| Compound | Symmetry | Method | Result |
|---|---|---|---|
| CdAlSbS | Pmn21 | hybrid DFT (HSE06) | HSE06 conduction-band complexity factor 1; smallest principal electron effective mass (HSE06) 0.14 mₑ; maximum eigenvalue of the electron effective mass tensor at the HSE06 level 0.17 mₑ; smallest HSE06 direct gap between the first and second conduction bands near the band edge 0.74 eV; assured n-type complexity factor calculated with the HSE06 hybrid functional 1; assured electron DOS mass m_de calculated with the HSE06 hybrid functional 0.15 mₑ |
| orthorhombic copper tin germanide (Cu6SnGe) | Pmm2, #25 | DFT (r2SCAN) | ratio of the second-largest to the largest principal plasma energy 0.86; integrated solar absorptance A_sol of an optically flat surface 31 %; visible light transmittance of a film 10 nm thick 22 %; −ε_1/ε_2 at 633 nm 0.00; optical reflectivity at a wavelength of 633 nm 51 %; variation of reflectance R with polarisation at 633 nm 9 points |